* GaInLi2Te4 in No. 82, neutral Ga_Li center (site 2 of 2), 40-atom cell: DSH (remark: doubtful) calculated widest gap near the Fermi level 1.571 eV
* Au3Cu2Ge in P4/mmm, (110) surface, 6.6 Å film: PBEsol surface energy 1.06 J/m2
* ScSb3Se3Te3 in No. 8: r2SCAN+rVV10 calculated widest gap near the Fermi level 0.476 eV, calculated gap between filled and empty levels 0.476 eV
* α-zinc sulphate, As_O center (site 2 of 3), 6.25% As: PBEsol+U net spin moment of the cell 1 μB, largest spin moment on one atom 0.284 μB
* Ta3NiS6 in P6322: LDA density of states within about 0.4 eV of the Fermi level 0.563 states/eV per atom, spin polarisation near the Fermi level -0.21 %, largest spin moment on one atom 0.405 μB
* Ga2Se2Te in No. 109, Hg_Ga center, 1 in 16: r2SCAN+rVV10 (remark: doubtful: the moment doesn't fit the electron count, so bands are partly filled on this k-mesh) net spin moment of the cell 0.714 μB, largest spin moment on one atom 0.143 μB
* Mg6IrZn in I4/mmm, Cu substituting for Zn, 1 in 9: optB86b-vdW (remark: doubtful: it includes the strain energy of another functional's geometry) substitution energy -0.08 eV
* Cu2CaSi in No. 194, (10-10) surface, 7.0 Å film: PBEsol (remark: doubtful) density of states within about 0.2 eV of the Fermi level 0.291 states/eV per atom
* TaNb4Mn5 in P4/mmm: PBEsol elastic constant C33 464.6 GPa, elastic constant C44 68.86 GPa, Poisson's ratio (Hill average) 0.321, longitudinal speed of sound in a polycrystal 6.155 km/s, transverse speed of sound in a polycrystal 3.160 km/s, elastic Debye temperature 438.6 K
* MgCd5S2Te4 in P1, neutral Te vacancy (site 2 of 4), 24-atom cell: HSE06 calculated widest gap near the Fermi level 1.616 eV, calculated gap between filled and empty levels 1.616 eV
* Y5PtS4 in I4/mmm, (100) surface, 3.9 Å film: vdW-DF-cx work function 2.62 eV
* Ni4Ti3HfSi4 in No. 215, neutral Ni_Ti center, 24-atom cell, from the pure elements: vdW-DF-C09 (remark: doubtful: it includes the strain energy of another functional's geometry) formation energy 3.88 eV